Calculated properties

HSE06 predicts that Ca2SnO4 in Fddd (on the lattice of Sr2SnO4) has a computed electronic band gap of 3.8 eV. Measurements on unstrained Ca2SnO4 (Pbam) find a band gap of 5.05 eV.

HSE06 gives hexagonal CuAlS2 (copper aluminum sulfide) in P63/mmc a computed electronic band gap of 2.4 eV. When CuAlS2 (chalcopyrite, I-42d) is measured, the band gap is 3.5 eV (298 K).